Simulation summary

With r2SCAN+rVV10 shifted to the HSE06 gap, we obtain for KNdCdCl6 (P-31c, No. 163) (remark: 4f levels left out) an onset of direct absorption at 1 per μm of 5.75 eV, a computed onset above band gap of 0.02 eV, an onset of direct absorption at 10 per μm of 6.10 eV, a direct absorption at 589 nm of 0.00 per μm and an efficiency of an ideal solar cell 0.5 μm thick by direct absorption of 0.0 %.
Calculations on CuRhSe4 (P2/m, No. 10) with r2SCAN (remark: metallic, and in good metals electrons carry most of the heat) yield a bulk over shear modulus of 1.52, a longitudinal sound speed of 3.81 km/s, a transverse sound speed of 2.25 km/s, a mean sound speed of 2.49 km/s, a Debye temperature of 271 K and a minimum lattice thermal conductivity of 0.61 W/(m K).
Calculations on Rh2IrPt2 (Immm, No. 71) with r2SCAN yield a states at Fermi level with spin-orbit coupling of 1.33 per eV per atom and a cohesive energy with spin-orbit coupling of 5.47 eV/atom.
Calculations on Sr6Co3ScO12 (P1, No. 1) with HSE06 yield a computed least direct gap of 2.83 eV.
Calculations on TiPdZn (I4mm, No. 107) with r2SCAN yield a plasma frequency of 2.67 eV, a rms Fermi velocity of 2.94 ×10⁵ m/s, a resistivity times mean free path of 21.1 ×10⁻¹⁶ Ω m², a lowest plasma frequency of 1.92 eV, a highest plasma frequency of 2.98 eV and a resistivity times mean free path along best axis of 17.2 ×10⁻¹⁶ Ω m².
Calculations on Y4AlSiO8N (P21/c) with r2SCAN shifted to the HSE06 gap yield an onset of direct absorption at 1 per μm of 5.70 eV, a computed onset above band gap of 0.46 eV, an onset of direct absorption at 10 per μm of 6.50 eV, a direct absorption at 589 nm of 0.00 per μm and an efficiency of an ideal solar cell 0.5 μm thick by direct absorption of 0.0 %.
With r2SCAN, we obtain for Cu3Ag2Au4 (C2/m, No. 12) a unscreened plasma energy of free electrons of 7.92 eV, a least unscreened plasma energy over polarisations of 7.69 eV, a plasmonic quality −ε1/ε2 at 633 nm of 2.0, a sunlight absorbed by an opaque piece of 20 %, a daylight through a 10 nm film of 47 % and a width of hyperbolic range of 0.00 eV.
Calculations on Bi2ZnPdO6 (R3, No. 146) with r2SCAN yield an energy above hull of 40 meV/atom, a cohesive energy of 3.82 eV/atom, a density of 9.00 g/cm³ and a formation energy with spin-orbit coupling of -1.011 eV/atom.